| formula | symmetry | method | net moment [μB/atom] |
|---|---|---|---|
| Ag2S | Cmcm | r²SCAN+rVV10 | 0.00 |
| Pb3TiO6 | Cmc21 | r²SCAN+rVV10 | 0.00 |
| monoclinic KCd4BiAs4 | P2/m | r²SCAN+rVV10 | 0.00 |
| RbCdInBi2 | Cmme | r²SCAN | 0.00 |